{"formula": "wurtzite cadmium sulphide", "case": "Si substituting for Cd (Si_Cd)", "xc": "r2SCAN+rVV10", "shortest Si–S separation, defect charge +2 [angstrom]": 2.17, "off-center distance of the Si dopant, charge state +2 [angstrom]": 0.01}
{"formula": "3R-molybdenum disulphide", "sg": "#160", "case": "Si substituting for Mo (Si_Mo)", "xc": "HSE06", "shortest Si–S separation, defect charge 0 [angstrom]": 2.20, "off-center distance of the Si dopant, charge state 0 [angstrom]": 0.47, "shortest Si–S separation, defect charge -1 [angstrom]": 2.28, "off-center distance of the Si dopant, charge state -1 [angstrom]": 0.02, "shortest Si–S separation, defect charge -2 [angstrom]": 2.31, "off-center distance of the Si dopant, charge state -2 [angstrom]": 0.00}